Computed values

| Formula | Case | Method | Remark | ¹⁷O isotropic hyperfine coupling constant [MHz] | Smallest-magnitude principal component of the oxygen-17 hyperfine interaction [MHz] | Intermediate-magnitude ¹⁷O A-tensor principal component [MHz] | Oxygen-17 principal hyperfine parameter A of largest magnitude [MHz] |
|---|---|---|---|---|---|---|---|
| amorphous InGaZnO4 of low density (5.24 g/cm³) | O atom (neighbours Ga at 2.00 Å (which has 5 O), Ga at 2.02 Å (4 O), In at 2.25 Å (4 O), In at 2.27 Å (3 O); 3.01 Å from the defect) at an O vacancy holding one H (charge 0; as H on metal; the missing O was bonded to 2 In and 2 Zn; nearest metals In at 1.8 Å, In at 2.2 Å, Zn at 2.3 Å, Zn at 2.5 Å and Ga at 4.0 Å) | HSE06 on r2SCAN geometries | not checked against measurements; a learned potential made the glass; this form is never the stable one in HSE06 | -146 | -127 | -128 | -183 |
| amorphous 1:3:2 indium-gallium-zinc oxide | O atom (neighbours Ga at 1.83 Å (which has 4 O), Zn at 1.91 Å (4 O), In at 2.16 Å (5 O); 2.75 Å from the defect) at an O vacancy holding two H (charge +1; as two H on metals; the missing O was bonded to 1 In, 1 Ga and 2 Zn; nearest metals Ga at 1.7 Å, Zn at 1.9 Å, Zn at 2.3 Å, In at 2.8 Å and Zn at 3.5 Å) | r2SCAN meta-GGA | a learned potential made the glass; this form is never the stable one in HSE06 | -8.3 | -4.0 | -4.1 | -16.7 |
| amorphous 1:1:4 indium-gallium-zinc oxide | O atom (neighbours Zn at 2.00 Å (which has 4 O), Zn at 2.07 Å (4 O), In at 2.09 Å (5 O), In at 2.19 Å (6 O); 3.06 Å from the defect) at an O vacancy (charge +1; the missing O was bonded to 1 In, 1 Ga and 1 Zn; nearest metals In at 1.9 Å, Zn at 2.2 Å, Ga at 2.8 Å, Zn at 3.1 Å and Zn at 3.3 Å) | LAK on r2SCAN geometries | not checked against measurements; a learned potential made the glass; it may ionize in a larger cell; this form is never the stable one in HSE06 | -60.4 | -51.5 | -51.7 | -78.0 |
| amorphous In-Ga-Zn oxide (In:Ga:Zn = 1:4:1) | O atom (neighbours Ga at 1.84 Å (which has 5 O), Ga at 2.09 Å (4 O), Ga at 2.21 Å (6 O), In at 2.27 Å (5 O); 2.27 Å from the defect) at an O vacancy (charge +1; the missing O was bonded to 3 Ga; nearest metals Ga at 1.8 Å, Ga at 2.0 Å, Ga at 2.2 Å, Ga at 3.1 Å and Zn at 3.1 Å) | LAK on r2SCAN geometries | not checked against measurements; a learned potential made the glass; it may ionize in a larger cell; this form is never the stable one in HSE06 | -100 | -88.0 | -88.0 | -125 |